1. RbNiPF₆ in P3, no. 143: DFT-r2SCAN total magnetic moment per atom 0.2 μB/atom
2. Ti₃RuCd₂ in P4/mmm, no. 123: DFT-PBEsol total magnetic moment per atom 0.1 μB/atom